formula & system & theory & solute-to-nearest-Ru distance for the N solute [Å] & Bader charge of the N solute [e] & nitrogen solute atomic volume from Voronoi analysis [Å³] \\
\hline
N solute at the (10-11)[1-210] symmetrical tilt grain boundary in hcp Ru & energetically preferred site, 0.66 nm² of boundary area per solute atom & r2SCAN & 1.91 & -1.06 & 9.0 \\